Computed values

Within PBEsol on HSE06 geometries, a vacancy–titanium defect pair (V$_{N}$–Ti$_{Si}$) in β-Si$_{3}$N$_{4}$ (charge -2, spin 1/2, on the N site with 3 Si at a mean 1.74 Å, about Cs symmetry) is found to have a total spin population on the N atoms of 0.12 electrons, a total spin population on the Si atoms of 0.15 electrons and a total spin population on the Ti atoms of 0.72 electrons.